Calculated properties

BaSi6N8O [Imm2] | r2SCAN | lowest zone-center optical phonon frequency (negative if imaginary): 76.09 cm⁻¹ | average ε∞: 3.973 | orientationally averaged refractive index in the long-wavelength limit: 1.993
PdCs2H3Cl [Amm2] | PET-MAD-S 1.6+D3(BJ) (machine-learned potential) (remark: doubtful: it relaxed to a cell whose proportions differ from the given one's by over 8%) | lowest zone-center optical phonon frequency (negative if imaginary): 45.32 cm⁻¹
InCuCl4 [I-4] | vdW-DF-cx | lowest zone-center optical phonon frequency (negative if imaginary): 48.04 cm⁻¹
Al2CoY [Cmcm] | r2SCAN | atomic volume: 17.7 A^3/atom